Relaxed structures from a DFT study of interstitial H near the interface of amorphous HfO2 on amorphous In2O3

They can include metastable forms and reference structures, such as a clean host or a free molecule. Learned potentials proposed many of the starting structures, and made any amorphous part.

A periodic cell (HHf40In52O158, charge -1), relaxed in r2SCAN:
251
Lattice="11 0 0 0 11 0 0 0 26.2338" pbc="T T T"
O 10.885 9.498 0.021
Hf 7.713 8.156 0.208
O 5.844 9.485 0.248
Hf 5.552 5.506 0.319
O 9.52 7.156 0.264
O 10.986 4.583 0.412
O 3.874 6.482 0.548
In 9.838 0.241 0.626
O 1.071 0.839 0.571
In 1.797 5.713 0.592
O 7.735 0.875 0.743
O 2.717 3.69 0.997
O 2.802 9.679 1.123
In 5.732 0.357 1.388
In 0.762 2.921 1.423
In 4.344 8.313 1.45
O 3.78 1.282 1.595
O 6.486 7.223 1.655
O 8.666 9.343 1.668
O 9.904 1.989 1.887
In 10.711 8.333 1.912
In 7.929 2.877 2.042
O 5.571 4.626 2.096
O 1.494 7.255 2.099
In 2.126 0.152 2.457
O 6.099 2.03 2.636
In 4.187 3.079 2.698
O 1.014 4.754 2.895
O 8.257 4.745 2.996
O 0.2 10.187 3.078
O 5.621 10.152 3.198
O 1.369 1.952 3.29
In 7.483 9.161 3.332
O 4.252 7.495 3.415
In 6.499 5.936 3.454
In 10.151 5.331 3.622
O 10.004 7.45 3.741
In 2.355 6.439 3.799
In 10.279 1.414 3.91
O 8.242 2 4.085
O 3.495 4.511 4.178
O 7.151 7.57 4.519
O 2.683 10.549 4.494
In 6.335 0.938 4.566
O 4.342 1.995 4.639
O 10.422 3.408 4.74
In 1.566 3.601 4.669
In 4.238 9.035 4.875
O 7.912 10.433 4.91
In 0.804 9.592 5.056
O 2.241 8.037 5.294
O 6.42 4.994 5.41
In 8.303 3.56 5.532
O 1.255 5.58 5.564
O 10.709 0.462 5.689
O 9.234 5.473 5.68
In 8.954 7.502 5.664
In 4.8 3.703 5.814
In 3.208 0.856 6.132
O 5.105 10.674 6.134
O 6.682 2.373 6.217
O 1.826 2.534 6.434
O 10.366 8.877 6.464
O 4.626 7.906 6.657
In 8.996 10.535 6.653
In 10.753 4.922 7.046
In 2.628 6.707 6.996
O 4.182 5.179 7.23
In 6.021 6.317 7.159
O 7.59 7.869 7.207
O 9.619 3.074 7.4
In 0.332 1.56 7.538
O 4.211 2.324 7.455
O 1.88 10.861 7.573
In 5.999 1.349 7.879
In 5.752 9.303 7.915
O 7.409 10.759 8.033
O 1.584 4.996 8.124
O 10.092 6.456 8.312
O 10.13 0.073 8.395
In 2.966 3.575 8.554
O 7.283 5.104 8.587
O 1.696 7.662 8.567
In 0.366 9.228 8.591
O 4.695 10.923 8.966
In 8.274 7.128 9.109
O 5.931 7.566 9.104
In 8.685 3.457 9.33
O 1.519 2.116 9.358
In 2.663 0.283 9.584
O 6.615 2.346 9.614
In 0.73 6.03 9.726
O 9.557 8.83 9.687
O 10.476 4.299 9.891
In 8.625 10.78 9.991
O 4.042 4.15 10.191
In 6.032 4.457 10.188
O 1.381 9.908 10.422
O 9.317 1.791 10.613
O 6.687 9.949 10.682
In 5.605 0.731 10.864
In 0.346 2.859 11.085
O 7.913 7.264 11.197
O 3.546 7.374 11.205
In 5.664 7.963 11.152
O 3.625 1.03 11.323
O 7.836 4.255 11.289
O 0.425 7.122 11.445
O 1.647 4.731 11.498
O 5.72 5.858 11.753
In 9.68 8.269 11.815
In 2.009 8.555 11.907
In 3.634 5.386 11.976
O 9.024 10.284 12.043
In 8.27 2.575 12.414
O 6.756 1.132 12.5
O 0.983 1.622 12.739
O 10.215 3.692 12.833
In 7.633 5.838 12.799
In 0.198 5.516 12.948
In 3.058 2.161 12.992
O 4.42 3.658 13.112
O 5.786 8.742 13.102
O 0.28 9.036 13.244
In 7.228 10.219 13.319
O 9.45 6.819 13.436
In 10.415 10.919 13.473
O 3.16 8.912 13.618
O 9.282 1.624 14.012
O 7.226 3.644 14.16
O 1.548 4.012 14.211
O 3.968 6.045 14.188
O 3.675 0.979 14.579
Hf 0.14 2.677 14.58
O 6.521 6.225 14.569
O 9.027 9.577 14.598
O 0.761 6.49 14.719
Hf 5.348 4.374 14.803
Hf 4.718 8.07 14.804
In 2.314 10.364 14.791
O 6.937 0.452 15.145
O 0.591 0.583 15.135
Hf 10.441 8.048 15.14
Hf 2.388 5.537 15.507
O 6.762 8.724 15.464
Hf 7.969 2.27 15.604
O 9.709 3.709 15.632
O 1.155 8.915 15.761
O 3.573 3.87 15.931
O 4.021 9.733 16.036
Hf 4.961 0.655 16.175
O 5.926 2.616 16.252
O 9.223 6.604 16.278
O 3.163 7.228 16.278
Hf 7.055 6.95 16.471
Hf 8.078 10.085 16.465
O 9.181 0.885 16.569
O 0.896 2.505 16.598
H 5.271 7.543 16.647
O 5.762 5.271 16.686
O 9.984 9.313 16.919
Hf 9.397 4.811 17.271
Hf 0.11 0.823 17.376
O 1.728 5.082 17.385
Hf 2.223 8.532 17.415
O 8.085 3.259 17.472
O 6.265 10.751 17.473
O 3.659 1.174 17.601
Hf 2.581 3.164 17.637
O 7.744 8.405 17.83
O 1.503 10.441 17.897
Hf 6.276 3.966 18.009
O 0.636 7.51 18.166
O 7.639 5.645 18.259
O 4.41 3.447 18.562
O 10.596 4.487 18.796
Hf 9.885 8.645 18.833
O 8.488 10.413 18.822
O 1.509 1.712 18.947
O 10.098 1.57 19.048
Hf 6.568 9.713 19.126
O 3.173 9.06 19.214
Hf 2.924 0.181 19.356
Hf 1.202 5.842 19.378
O 5.834 7.89 19.472
O 2.131 3.922 19.65
O 3.149 6.288 19.579
O 9.076 7.181 19.913
O 4.959 10.775 19.897
Hf 0.239 2.953 20.125
O 6.142 4.475 20.098
Hf 7.144 6.411 20.204
O 10.492 9.905 20.273
Hf 8.949 0.617 20.43
Hf 4.09 3.695 20.524
Hf 4.025 7.68 20.533
O 7.207 1.815 20.59
O 0.529 7.425 20.686
O 3.659 1.73 20.797
O 7.182 10.265 21.066
O 0.282 4.924 21.2
O 1.934 10.762 21.211
O 9.584 2.506 21.342
O 8.419 5.154 21.318
Hf 5.618 0.798 21.528
O 5.472 6.62 21.539
Hf 0.853 9.112 21.741
Hf 7.448 3.5 21.835
Hf 9.905 6.541 21.847
O 1.088 2.481 21.997
O 3.193 4.735 21.997
O 7.799 7.617 21.99
O 2.797 8.071 22.077
O 5.373 2.865 22.156
O 9.328 0.133 22.379
O 10.017 8.532 22.652
O 4.267 10.934 22.729
Hf 2.475 1.071 22.815
Hf 8.046 9.566 22.883
Hf 1.318 4.452 23.031
O 6.474 4.771 23.238
O 0.638 6.458 23.243
Hf 10.237 1.794 23.282
Hf 6.508 6.794 23.376
O 6.793 0.316 23.532
O 8.213 2.761 23.507
Hf 4.446 4.403 23.622
O 6.167 8.826 23.648
O 0.818 0.6 23.815
O 2.997 2.825 23.822
O 1.162 9.039 23.834
O 9.189 6.293 23.898
O 10.749 3.663 24.013
O 4.583 6.432 24.013
Hf 2.638 7.311 24.028
O 2.502 5.231 24.521
Hf 5.041 10.309 24.536
Hf 10.479 7.877 24.691
O 8.591 9.029 24.806
O 3.145 0.43 24.867
O 3.537 8.918 24.919
O 9.374 1.125 25.023
Hf 7.445 1.767 25.102
In 9.398 4.764 25.335
O 6.898 6.561 25.434
O 4.972 3.891 25.522
O 5.49 1.14 25.584
O 1.288 7.384 25.623
Hf 1.798 10.085 25.568
In 3.541 2.245 25.879
O 7.849 3.592 26.182

A periodic cell (HHf40In52O158, charge +1), relaxed in r2SCAN:
251
Lattice="11 0 0 0 11 0 0 0 26.2338" pbc="T T T"
O 10.886 9.488 0.005
O 9.529 7.139 0.25
Hf 7.72 8.143 0.214
O 5.847 9.468 0.248
Hf 5.59 5.482 0.333
O 0.007 4.577 0.402
O 3.903 6.458 0.512
In 9.847 0.237 0.633
O 1.071 0.828 0.569
In 1.818 5.703 0.571
O 7.741 0.873 0.746
O 2.729 3.685 0.987
O 2.804 9.675 1.112
In 5.735 0.342 1.39
In 0.772 2.915 1.419
In 4.33 8.291 1.423
O 3.786 1.274 1.589
O 6.508 7.182 1.64
O 8.672 9.33 1.667
O 9.913 1.99 1.891
In 10.727 8.319 1.899
In 7.934 2.862 2.049
O 5.579 4.604 2.108
O 1.518 7.244 2.077
In 2.131 0.146 2.453
O 6.104 2.014 2.643
In 4.191 3.062 2.702
O 1.013 4.747 2.901
O 8.252 4.716 3.042
O 0.203 10.18 3.06
O 5.627 10.151 3.214
O 1.378 1.948 3.29
In 7.492 9.165 3.335
O 4.261 7.483 3.397
In 6.49 5.931 3.46
In 10.153 5.331 3.621
O 10.035 7.455 3.749
In 2.361 6.426 3.788
In 10.294 1.419 3.916
O 8.252 1.978 4.091
O 3.502 4.496 4.178
O 7.159 7.565 4.508
O 2.677 10.54 4.499
In 6.338 0.93 4.567
O 4.347 1.976 4.651
In 1.577 3.594 4.667
O 10.431 3.409 4.774
In 4.232 9.025 4.857
O 7.888 10.414 4.944
In 0.785 9.564 5.028
O 2.237 8.028 5.281
O 6.409 4.986 5.418
In 8.289 3.567 5.502
O 1.272 5.575 5.568
O 10.713 0.451 5.692
O 9.222 5.476 5.672
In 8.95 7.506 5.663
In 4.796 3.686 5.82
In 3.199 0.845 6.132
O 6.691 2.36 6.226
O 5.093 10.655 6.166
O 1.836 2.538 6.445
O 10.362 8.878 6.475
O 4.609 7.878 6.646
In 8.988 10.539 6.663
In 10.754 4.917 7.004
In 2.615 6.712 6.995
O 4.165 5.162 7.239
In 6.01 6.3 7.154
O 7.567 7.861 7.198
O 9.635 3.081 7.429
In 0.324 1.567 7.528
O 4.209 2.301 7.476
O 1.876 10.869 7.607
In 6.002 1.332 7.88
In 5.725 9.287 7.879
O 1.555 5.003 8.14
O 7.402 10.729 8.088
O 10.07 6.449 8.286
O 10.118 0.08 8.4
In 2.963 3.592 8.529
O 7.272 5.109 8.6
O 1.693 7.684 8.585
In 0.365 9.257 8.573
O 4.707 10.904 9.016
In 8.259 7.13 9.092
O 5.935 7.595 9.124
In 8.69 3.466 9.328
O 1.504 2.144 9.362
In 2.657 0.315 9.588
O 6.623 2.337 9.619
In 0.678 6.064 9.697
O 9.555 8.827 9.704
O 10.426 4.362 9.99
In 8.619 10.767 9.993
O 4.037 4.177 10.18
In 6.032 4.447 10.192
O 1.327 9.974 10.451
O 9.335 1.769 10.628
In 5.585 0.751 10.86
O 6.685 9.947 10.865
In 0.351 2.878 11.068
O 7.912 7.243 11.199
In 5.7 7.958 11.179
O 3.605 1.079 11.329
O 7.831 4.231 11.292
O 3.581 7.427 11.283
O 0.454 7.142 11.45
O 1.66 4.712 11.534
O 5.728 5.848 11.79
In 9.668 8.239 11.815
In 3.631 5.407 11.931
In 1.989 8.594 11.859
O 9.028 10.26 12.081
In 8.272 2.541 12.397
O 6.713 1.151 12.511
O 0.969 1.599 12.727
In 7.669 5.795 12.781
O 10.223 3.662 12.863
In 0.197 5.495 12.923
In 3.044 2.182 13.002
O 4.424 3.679 13.102
O 5.848 8.633 13.219
In 7.201 10.236 13.248
In 10.527 0.017 13.26
O 0.193 9.047 13.305
O 9.48 6.778 13.423
O 3.111 9.105 13.549
O 9.27 1.562 14.004
O 7.181 3.492 14.095
O 1.574 3.949 14.242
O 3.977 6.09 14.178
O 3.655 1.024 14.609
Hf 0.111 2.652 14.605
Hf 5.346 4.307 14.745
O 6.756 5.941 14.693
O 0.789 6.475 14.683
Hf 4.51 8.111 14.692
O 8.708 9.257 14.753
In 2.237 10.441 14.852
O 0.496 0.54 15.114
Hf 10.468 8.057 15.12
O 6.905 0.409 15.161
Hf 2.378 5.501 15.491
Hf 7.932 2.275 15.581
O 9.674 3.683 15.624
O 1.252 8.793 15.739
O 3.604 3.903 15.922
O 6.109 8.429 15.869
O 3.864 9.764 16.087
Hf 4.926 0.632 16.193
O 5.897 2.722 16.227
O 9.313 6.602 16.29
Hf 7.224 6.95 16.44
O 3.425 7.117 16.419
Hf 8.128 10.182 16.511
O 9.15 0.937 16.586
O 0.89 2.441 16.594
O 5.505 5.613 16.859
H 4.63 6.117 16.909
O 10.129 9.548 16.94
Hf 9.414 4.777 17.27
O 1.7 5.065 17.338
Hf 0.091 0.742 17.407
Hf 2.318 8.53 17.416
O 8.02 3.292 17.459
O 6.26 10.754 17.474
O 3.688 1.217 17.621
Hf 2.553 3.131 17.645
O 7.906 8.442 17.723
O 1.589 10.433 17.861
Hf 6.235 4.045 18.013
O 0.68 7.522 18.136
O 7.628 5.67 18.156
O 4.398 3.503 18.535
O 10.598 4.473 18.786
Hf 9.952 8.655 18.804
O 8.478 10.435 18.82
O 1.513 1.688 18.946
O 10.103 1.565 19.044
Hf 6.58 9.711 19.126
O 3.217 9.07 19.213
O 5.868 7.861 19.348
Hf 2.946 0.175 19.38
Hf 1.204 5.846 19.367
O 3.147 6.316 19.519
O 2.134 3.917 19.616
O 9.064 7.212 19.867
O 4.991 10.763 19.904
O 6.172 4.469 20.045
Hf 0.248 2.942 20.133
Hf 7.167 6.426 20.21
O 10.522 9.916 20.238
Hf 8.952 0.622 20.436
Hf 4.1 3.671 20.522
Hf 4.046 7.675 20.51
O 7.222 1.811 20.594
O 0.515 7.429 20.647
O 3.673 1.722 20.779
O 7.199 10.248 21.059
O 0.302 4.923 21.175
O 1.948 10.757 21.203
O 9.593 2.505 21.345
O 8.449 5.142 21.263
O 5.508 6.648 21.483
Hf 5.649 0.788 21.551
Hf 0.867 9.106 21.731
Hf 7.48 3.496 21.835
Hf 9.914 6.54 21.836
O 1.105 2.477 21.985
O 3.212 4.732 21.96
O 7.818 7.595 21.975
O 2.799 8.061 22.033
O 5.393 2.869 22.131
O 9.344 0.128 22.375
O 10.027 8.532 22.632
O 4.269 10.934 22.725
Hf 2.483 1.069 22.823
Hf 8.063 9.566 22.882
Hf 1.33 4.451 23.017
O 6.483 4.79 23.185
O 0.655 6.461 23.207
Hf 10.245 1.792 23.294
Hf 6.515 6.806 23.38
O 6.798 0.327 23.507
O 8.222 2.772 23.514
Hf 4.458 4.408 23.608
O 6.173 8.837 23.618
O 0.826 0.602 23.819
O 3.014 2.828 23.803
O 1.175 9.04 23.815
O 9.211 6.284 23.879
O 4.583 6.446 23.94
O 10.765 3.667 23.999
Hf 2.644 7.315 24.006
O 2.523 5.233 24.491
Hf 5.045 10.303 24.534
Hf 10.487 7.874 24.681
O 8.59 9.009 24.794
O 3.152 0.433 24.865
O 3.543 8.916 24.906
O 9.376 1.122 25.024
Hf 7.45 1.777 25.114
In 9.414 4.769 25.338
O 6.902 6.555 25.414
O 5 3.888 25.497
O 5.502 1.129 25.581
O 1.295 7.371 25.601
Hf 1.799 10.089 25.564
In 3.562 2.247 25.873
O 7.852 3.602 26.188

A periodic cell (HHf40In52O158, net moment 1 μB), relaxed in r2SCAN:
251
Lattice="11 0 0 0 11 0 0 0 26.2338" pbc="T T T"
O 9.521 7.159 0.241
Hf 7.713 8.151 0.196
O 5.833 9.482 0.239
Hf 5.617 5.477 0.303
O 10.975 4.588 0.377
In 1.816 5.686 0.508
O 3.915 6.444 0.47
O 1.039 0.843 0.563
In 9.823 0.245 0.657
O 7.709 0.902 0.748
O 2.693 3.69 0.97
O 2.777 9.686 1.1
In 5.7 0.357 1.392
In 0.728 2.926 1.406
In 4.299 8.29 1.362
O 3.751 1.289 1.581
O 6.5 7.167 1.58
O 8.664 9.375 1.619
O 9.871 2.015 1.911
In 10.74 8.323 1.856
In 7.888 2.891 2.04
O 1.527 7.219 2.018
O 5.576 4.608 2.08
In 2.099 0.159 2.45
O 6.074 2.022 2.646
In 4.183 3.078 2.682
O 0.948 4.723 2.876
O 0.194 10.162 3.02
O 8.167 4.717 3.146
O 5.596 10.174 3.204
O 1.313 1.952 3.286
In 7.5 9.266 3.3
In 6.309 6.042 3.446
O 4.303 7.455 3.353
In 10.113 5.371 3.582
In 2.361 6.427 3.726
O 10.005 7.477 3.683
In 10.243 1.488 3.963
O 8.21 2.025 4.088
O 3.485 4.528 4.125
O 7.108 7.654 4.439
O 2.659 10.57 4.489
In 6.304 0.966 4.601
O 4.313 2.018 4.644
In 1.58 3.594 4.622
In 4.234 9.051 4.809
O 10.4 3.475 4.868
O 7.889 10.473 4.933
In 0.762 9.584 5.001
O 2.238 8.047 5.183
In 8.121 3.739 5.326
O 6.312 5.087 5.393
O 1.276 5.602 5.495
In 8.882 7.581 5.577
O 10.7 0.472 5.699
O 9.18 5.561 5.655
In 4.749 3.717 5.824
In 3.194 0.869 6.137
O 5.08 10.685 6.127
O 6.66 2.455 6.231
O 1.83 2.565 6.414
O 10.333 8.88 6.451
O 4.571 7.925 6.631
In 8.972 10.563 6.676
In 10.764 4.848 6.824
In 2.603 6.735 6.893
O 4.103 5.202 7.202
In 5.947 6.347 7.196
O 7.542 7.918 7.156
In 0.322 1.615 7.55
O 4.194 2.335 7.491
O 9.785 3.143 7.635
O 1.873 10.913 7.618
In 5.685 9.378 7.852
In 6.033 1.455 7.958
O 1.489 5.005 8.087
O 7.394 10.8 8.103
O 10.11 0.114 8.412
O 1.563 7.705 8.402
In 2.944 3.644 8.541
O 9.81 6.013 8.454
In 0.416 9.399 8.533
O 7.192 5.168 8.613
O 4.705 10.947 9.026
In 8.173 7.242 9.065
O 5.927 7.695 9.109
O 1.51 2.165 9.368
In 9.013 4.009 9.393
In 0.62 6.189 9.533
In 2.696 0.367 9.61
O 9.612 8.802 9.636
O 6.473 2.312 9.781
In 8.624 10.85 10.008
O 4.052 4.377 10.089
In 6.071 4.375 10.216
O 1.403 9.948 10.407
O 10.71 4.546 10.521
O 9.396 1.861 10.612
O 6.667 9.985 10.906
In 5.522 0.779 10.956
In 0.389 2.658 11.147
O 7.938 7.297 11.189
In 5.72 7.978 11.184
O 7.94 4.291 11.273
O 3.621 7.411 11.288
O 3.547 1.149 11.391
O 0.612 7.062 11.4
In 9.764 8.216 11.716
O 5.794 5.852 11.779
O 1.971 4.187 11.927
In 3.712 5.397 11.946
In 2.045 8.602 11.856
O 9.058 10.225 12.05
In 8.328 2.553 12.38
O 6.773 1.169 12.533
In 0.248 5.333 12.693
O 0.925 1.431 12.847
In 7.696 5.833 12.777
In 2.948 2.383 13.03
O 10.262 3.552 12.978
O 4.584 3.655 13.108
O 5.892 8.616 13.239
O 0.238 8.975 13.21
In 7.219 10.243 13.215
O 9.562 6.731 13.323
In 10.425 10.881 13.456
O 3.145 9.099 13.557
O 9.225 1.501 14.04
O 7.254 3.527 14.095
O 4.024 6.074 14.181
O 1.636 3.774 14.443
O 0.879 6.358 14.474
O 3.639 1.073 14.601
Hf 0.108 2.562 14.676
Hf 5.411 4.311 14.742
O 6.811 5.969 14.703
Hf 4.541 8.105 14.704
O 8.886 9.289 14.782
In 2.246 10.468 14.809
Hf 10.529 7.852 14.949
O 6.916 0.364 15.162
O 0.479 0.471 15.231
Hf 2.411 5.452 15.464
Hf 7.931 2.259 15.573
O 9.673 3.636 15.66
O 1.191 8.737 15.687
O 6.143 8.428 15.885
O 3.683 3.927 15.965
O 3.855 9.756 16.059
Hf 4.929 0.645 16.154
O 5.912 2.698 16.207
O 9.359 6.561 16.237
O 3.435 7.112 16.402
Hf 7.261 6.955 16.458
Hf 8.181 10.191 16.543
O 9.136 0.969 16.621
O 0.869 2.411 16.678
O 5.538 5.651 16.888
H 4.65 6.133 16.897
O 10.184 9.73 17.146
Hf 9.418 4.745 17.27
O 1.701 5.062 17.315
Hf 2.315 8.539 17.354
Hf 0.078 0.688 17.475
O 8.002 3.289 17.476
O 6.25 10.73 17.459
O 3.697 1.216 17.608
Hf 2.556 3.104 17.627
O 8.001 8.437 17.713
O 1.661 10.433 17.832
Hf 6.229 4.052 18.009
O 0.701 7.512 18.116
O 7.658 5.672 18.161
O 4.41 3.472 18.543
O 10.603 4.471 18.791
Hf 10.014 8.644 18.847
O 8.414 10.468 18.87
O 1.512 1.644 19.002
O 10.08 1.58 19.08
Hf 6.558 9.723 19.124
O 3.232 9.036 19.177
Hf 1.215 5.835 19.334
O 5.882 7.851 19.322
Hf 2.955 0.16 19.363
O 3.166 6.261 19.534
O 2.13 3.897 19.59
O 9.059 7.211 19.889
O 4.982 10.772 19.904
O 6.173 4.479 20.04
Hf 0.246 2.936 20.133
Hf 7.172 6.429 20.198
O 10.534 9.95 20.254
Hf 8.925 0.641 20.453
Hf 4.095 3.677 20.512
Hf 4.044 7.662 20.482
O 7.207 1.831 20.612
O 0.499 7.457 20.597
O 3.679 1.727 20.787
O 7.155 10.262 21.088
O 0.311 4.935 21.161
O 1.97 10.743 21.203
O 8.447 5.149 21.273
O 9.582 2.526 21.369
O 5.506 6.652 21.465
Hf 5.631 0.802 21.551
Hf 0.876 9.109 21.724
Hf 7.477 3.51 21.846
Hf 9.915 6.548 21.818
O 1.1 2.48 21.982
O 3.2 4.734 21.954
O 7.807 7.611 21.976
O 2.802 8.06 22.009
O 5.384 2.889 22.139
O 9.321 0.142 22.391
O 10.025 8.542 22.618
O 4.266 10.943 22.729
Hf 2.476 1.073 22.812
Hf 8.049 9.574 22.877
Hf 1.327 4.459 22.999
O 6.476 4.806 23.186
O 0.676 6.485 23.166
Hf 10.234 1.8 23.306
Hf 6.489 6.827 23.357
O 6.79 0.347 23.534
O 8.215 2.806 23.54
Hf 4.452 4.41 23.594
O 6.158 8.852 23.62
O 0.816 0.608 23.813
O 3.003 2.834 23.792
O 1.179 9.053 23.798
O 9.239 6.29 23.866
O 4.563 6.454 23.912
O 10.764 3.678 23.987
Hf 2.635 7.325 23.985
O 2.508 5.24 24.486
Hf 5.033 10.317 24.539
Hf 10.479 7.887 24.663
O 8.582 9.015 24.779
O 3.137 0.443 24.856
O 3.532 8.921 24.906
O 9.364 1.148 25.044
Hf 7.426 1.784 25.116
In 9.387 4.765 25.308
O 6.914 6.563 25.373
O 4.984 3.887 25.478
O 5.475 1.143 25.586
O 1.281 7.377 25.576
Hf 1.779 10.106 25.55
In 3.535 2.259 25.863
O 7.805 3.646 26.195
O 10.872 9.504 26.207

A periodic cell (HHf40In52O158, charge -1), relaxed in r2SCAN:
251
Lattice="11 0 0 0 11 0 0 0 26.2338" pbc="T T T"
O 9.538 7.127 0.235
Hf 7.715 8.137 0.198
O 5.91 9.469 0.161
Hf 5.544 5.521 0.307
O 0.005 4.581 0.381
O 3.885 6.519 0.537
O 1.059 0.826 0.569
In 1.82 5.703 0.583
In 9.852 0.228 0.681
O 7.734 0.872 0.764
O 2.714 3.685 0.983
O 2.81 9.662 1.104
In 5.722 0.334 1.37
In 0.75 2.917 1.413
In 4.395 8.342 1.514
O 3.776 1.276 1.578
O 6.463 7.186 1.593
O 8.663 9.332 1.63
O 9.883 2.017 1.915
In 10.726 8.318 1.878
In 7.893 2.888 2.058
O 5.591 4.58 2.058
O 1.504 7.23 2.072
In 2.115 0.141 2.45
O 6.094 1.96 2.672
In 4.199 3.057 2.695
O 0.962 4.724 2.887
O 5.45 9.919 2.986
O 0.181 10.177 3.009
O 8.167 4.723 3.142
O 1.335 1.946 3.286
In 7.44 9.243 3.287
O 4.302 7.351 3.446
In 6.29 6.013 3.465
In 10.113 5.361 3.593
O 10.025 7.468 3.71
In 2.349 6.414 3.769
In 10.256 1.497 3.965
O 8.226 2.057 4.121
O 3.495 4.498 4.141
O 7.118 7.627 4.439
O 2.647 10.564 4.493
In 1.588 3.583 4.637
In 6.33 1.023 4.663
O 4.337 2.007 4.664
In 4.199 9.018 4.834
O 10.419 3.48 4.873
O 7.823 10.481 4.901
In 0.742 9.583 4.997
O 2.212 8.049 5.217
In 8.144 3.747 5.385
O 6.318 5.078 5.418
O 1.306 5.583 5.537
In 8.883 7.582 5.58
O 10.682 0.475 5.703
O 9.198 5.564 5.674
In 4.741 3.724 5.85
In 3.193 0.857 6.15
O 5.075 10.661 6.094
O 6.673 2.473 6.28
O 1.835 2.558 6.431
O 10.319 8.893 6.463
O 4.554 7.917 6.662
In 8.949 10.566 6.659
In 10.777 4.868 6.86
In 2.605 6.743 6.939
O 4.108 5.199 7.248
In 5.953 6.353 7.21
O 7.538 7.93 7.156
O 4.194 2.331 7.508
In 0.313 1.63 7.562
O 9.776 3.165 7.65
O 1.87 10.927 7.648
In 5.678 9.395 7.846
In 6.037 1.478 8.005
O 1.487 5.017 8.144
O 7.388 10.813 8.109
O 10.098 0.131 8.409
O 1.565 7.721 8.446
O 9.814 6.027 8.477
In 0.413 9.417 8.543
In 2.949 3.65 8.565
O 7.197 5.182 8.648
In 8.183 7.272 9.069
O 5.93 7.718 9.108
O 4.704 10.961 9.053
O 1.5 2.187 9.398
In 8.999 4.013 9.431
In 2.691 0.39 9.637
In 0.61 6.214 9.579
O 9.627 8.812 9.652
O 6.486 2.337 9.82
In 8.639 10.888 9.998
O 4.032 4.33 10.159
In 6.055 4.401 10.235
O 1.382 9.983 10.445
O 9.397 1.921 10.64
O 10.669 4.597 10.585
O 6.661 10.007 10.946
In 5.526 0.805 10.986
In 0.398 2.716 11.175
O 7.926 7.357 11.191
In 5.684 8.011 11.161
O 7.909 4.319 11.34
O 3.597 7.421 11.279
O 3.55 1.17 11.427
O 0.605 7.092 11.454
In 9.767 8.241 11.749
O 5.761 5.9 11.758
In 2.045 8.627 11.868
O 1.933 4.236 11.993
In 3.695 5.417 11.986
O 9.101 10.264 12.012
In 8.325 2.588 12.436
O 6.784 1.192 12.564
In 0.188 5.384 12.76
In 7.663 5.923 12.755
O 0.932 1.455 12.869
O 10.254 3.565 13.041
In 2.972 2.395 13.065
O 4.556 3.725 13.195
O 5.894 8.617 13.233
In 7.25 10.241 13.183
O 0.251 8.988 13.303
O 9.534 6.777 13.358
In 10.458 10.905 13.417
O 3.194 9.127 13.535
O 9.23 1.478 14.07
O 7.254 3.477 14.233
O 3.906 6.157 14.24
O 1.637 3.747 14.485
O 3.639 1.058 14.634
O 6.711 6.008 14.617
O 0.765 6.312 14.628
Hf 0.103 2.539 14.69
Hf 4.593 8.115 14.669
O 8.79 9.278 14.65
In 2.267 10.432 14.82
Hf 5.452 4.284 14.858
Hf 10.497 7.93 15.07
O 6.89 0.301 15.167
O 0.488 0.426 15.252
Hf 2.366 5.384 15.47
Hf 7.939 2.161 15.641
O 9.685 3.55 15.732
O 1.339 8.64 15.692
O 6.204 8.399 15.883
O 3.661 3.871 16.009
O 3.876 9.703 16.075
Hf 4.929 0.608 16.182
O 5.91 2.583 16.283
O 9.268 6.481 16.253
Hf 7.198 6.813 16.468
Hf 8.105 10.029 16.466
O 9.14 0.782 16.63
O 3.518 7.055 16.592
O 0.881 2.37 16.708
O 5.689 5.401 16.798
O 10.105 9.317 16.867
H 4.174 6.534 17.09
Hf 9.415 4.694 17.32
O 1.719 5.033 17.351
Hf 2.263 8.538 17.446
Hf 0.078 0.698 17.457
O 8.036 3.196 17.523
O 6.265 10.692 17.485
O 3.664 1.134 17.636
Hf 2.587 3.083 17.664
O 7.889 8.341 17.765
O 1.545 10.368 17.905
Hf 6.258 3.966 18.043
O 0.693 7.469 18.162
O 7.689 5.593 18.259
O 4.426 3.385 18.585
O 10.628 4.431 18.822
Hf 9.926 8.595 18.793
O 8.519 10.346 18.819
O 1.521 1.617 19.026
O 10.085 1.552 19.063
Hf 6.596 9.656 19.119
O 3.216 9.025 19.237
Hf 2.966 0.137 19.415
Hf 1.231 5.795 19.384
O 5.864 7.81 19.362
O 3.184 6.252 19.539
O 2.156 3.87 19.628
O 9.109 7.15 19.894
O 5.005 10.708 19.923
O 6.158 4.444 20.095
Hf 0.266 2.895 20.158
Hf 7.185 6.379 20.222
O 10.547 9.862 20.223
Hf 8.959 0.574 20.439
Hf 4.12 3.628 20.548
Hf 4.062 7.628 20.53
O 7.234 1.774 20.593
O 0.566 7.363 20.676
O 3.689 1.672 20.807
O 7.225 10.217 21.047
O 0.327 4.873 21.201
O 1.961 10.713 21.233
O 8.464 5.097 21.282
O 9.605 2.458 21.365
O 5.519 6.617 21.513
Hf 5.665 0.743 21.563
Hf 0.881 9.059 21.728
Hf 7.489 3.454 21.84
Hf 9.937 6.492 21.842
O 1.119 2.437 22.007
O 3.224 4.705 21.978
O 7.834 7.565 21.964
O 2.821 8.013 22.055
O 5.406 2.818 22.155
O 9.365 0.084 22.372
O 10.043 8.492 22.622
O 4.278 10.898 22.725
Hf 2.498 1.03 22.84
Hf 8.072 9.527 22.871
Hf 1.346 4.411 23.043
O 6.495 4.752 23.188
O 0.65 6.415 23.241
Hf 10.252 1.75 23.314
Hf 6.557 6.768 23.387
O 6.811 0.288 23.495
O 8.232 2.734 23.521
Hf 4.476 4.381 23.62
O 6.179 8.798 23.587
O 0.837 0.57 23.839
O 3.013 2.807 23.811
O 1.187 9.01 23.806
O 9.191 6.257 23.863
O 10.768 3.628 24.008
O 4.624 6.407 24.001
Hf 2.666 7.291 24.027
O 2.541 5.212 24.505
Hf 5.064 10.268 24.536
Hf 10.497 7.852 24.678
O 8.594 8.969 24.769
O 3.164 0.411 24.868
O 3.553 8.903 24.888
O 9.379 1.072 25.037
Hf 7.461 1.75 25.128
In 9.406 4.756 25.33
O 6.94 6.512 25.413
O 4.995 3.876 25.507
O 5.506 1.122 25.563
O 1.308 7.369 25.602
Hf 1.804 10.064 25.566
In 3.551 2.237 25.877
O 7.874 3.565 26.183
O 10.884 9.481 26.21
